Calculated properties

Crystal & Space group & System & Method & Result \\
\hline
AlZn3 & P4/mmm & Ag_{Zn} center (next to 4 Al and 8 Zn), substitution level 1/24 & AM05 & near-Fermi-level density of states (DOS, window half-width ≈ 0.4 eV) 0.295 states/eV per atom \\
Sc5GaTe4 & I4/m & neutral Te vacancy, 30-atom cell & DFT (PBEsol) & near-Fermi-level density of states (DOS, window half-width ≈ 0.4 eV) 0.538 states/eV per atom \\
infinite-layer CaCuO2 & - & - & DFT-LDA & near-Fermi-level density of states (DOS, window half-width ≈ 0.4 eV) 0.192 states/eV per atom \\
Ga3La4Rh & Pmm2 & - & HSE06 hybrid DFT & near-Fermi-level density of states (DOS, window half-width ≈ 0.4 eV) 0.738 states/eV per atom \\
CFeHfRu2 & P4/mmm & V_{Hf}^× center, supercell size: 30 atoms & HISS & near-Fermi-level density of states (DOS, window half-width ≈ 0.4 eV) 0.232 states/eV per atom; spin polarization near the Fermi level -37.08 %; total magnetic moment per cell 16.56 μB; maximum atom-resolved spin moment 2.602 μB \\
Mg4LaY & F-43m & - & optB88-vdW & near-Fermi-level density of states (DOS, window half-width ≈ 0.4 eV) 1.032 states/eV per atom \\
AlSiSrZn2 & I4mm & V_{Al}^× center, supercell size: 25 atoms & r2SCAN meta-GGA & near-Fermi-level density of states (DOS, window half-width ≈ 0.4 eV) 0.308 states/eV per atom \\
Sc14HfTi & Amm2 & neutral Sc vacancy (site 1 of 7), 32-atom cell & BEEF-vdW & near-Fermi-level density of states (DOS, window half-width ≈ 0.4 eV) 1.651 states/eV per atom \\